Simulation summary

NaK₅Se₃ in P-62m, No. 189 by PBEsol => theoretical bandgap 1.2 eV
Al₂NP in R3m, No. 160 by PBE0 => theoretical bandgap 0.9 eV
orthorhombic CsPbBr3 in Pnma by HSE06@PBE => theoretical bandgap 2.7 eV
MnFe3 in Pmm2, -1.6% biaxial strain in the (010) plane by PW91 => theoretical bandgap 0.0 eV